Computed values

With RPBE + dilute-defect thermodynamics, we obtain for HfSi in Pnma (0.2 at.% excess Hf) (remark: the same calculation in r2SCAN missed its lab check on diffusion in compounds; a lower path may exist) an effective activation energy at 300 °C of diffusion by the Hf vacancy, formation plus migration (along a) of 7.74 eV, an effective activation energy at 300 °C of diffusion by the Si antisite-vacancy pair, formation plus migration (along a) of 14.23 eV, an effective activation energy at 300 °C of diffusion by the divacancy, formation plus migration (along a) of 5.51 eV and an effective activation energy at 300 °C of diffusion by the Hf interstitial, formation plus migration (along a) of 7.36 eV.